- rutile (TiO2), Pd_Ti center, spin state with total moment 1 μB for defect charge -1 and 2 μB for defect charge -2: HISS (remark: depends on the cell's size; the host also self-traps holes; from an extrapolated curve; such barriers missed their lab check, and real ones can be far lower) classical h⁺ capture barrier (CCD curve crossing, q_initial = -2) 0.24 eV
- 3C-SiC [F-43m], Mg on Si's site, net spin 3 μB at charge +1 and 2 μB at charge 0: HSE06 (remark: from an extrapolated curve; such barriers missed their lab check, and real ones can be far lower) classical electron capture barrier at charge +1 from the configuration coordinate diagram 1.35 eV, classical h⁺ capture barrier (CCD curve crossing, q_initial = 0) 0.02 eV
- monoclinic Ga2O3, O_i center, M_tot = 1 μ_B at q = -1, M_tot = 0 μ_B at q = -2, metastable state at q = -2: DD-r²SCAN (remark: one charge is never the lowest (negative U); one vibration describes it poorly; the host also self-traps holes; from an extrapolated curve; such barriers missed their lab check, and real ones can be far lower) classical h⁺ capture barrier (CCD curve crossing, q_initial = -2) 0.85 eV
- monoclinic HfO2 [P21/c], S on O's site next to a vacancy of O, on the O site with 3 Hf neighbours at a mean 2.08 Å and the O site with 3 Hf neighbours at a mean 2.08 Å, net spin 1 μB at charge +1 and 0 μB at charge 0, in a metastable form at charge 0: HSE06 (remark: such barriers missed their lab check, and real ones can be far lower) classical electron capture barrier at charge +1 from the configuration coordinate diagram 0.05 eV, Marcus electron-capture barrier, q = +1 0.03 eV
- alpha-Al2O3 [R-3c], Tc on Al's site, net spin 1 μB at charge -1 and 0 μB at charge -2: HISS (remark: a lower electronic state was found; such barriers missed their lab check, and real ones can be far lower) classical electron capture barrier at charge -1 from the configuration coordinate diagram 0.07 eV, Marcus electron-capture barrier, q = -1 0.06 eV
- diamond cubic Si [Fd-3m], interstitial F next to interstitial O, net spin 0 μB at charge +1 and 1 μB at charge 0: HISS (remark: one charge is never the lowest (negative U); from an extrapolated curve; such barriers missed their lab check, and real ones can be far lower) classical electron capture barrier at charge +1 from the configuration coordinate diagram 0.08 eV, Marcus electron-capture barrier, q = +1 0.08 eV, Marcus hole-capture barrier, q = 0 0.39 eV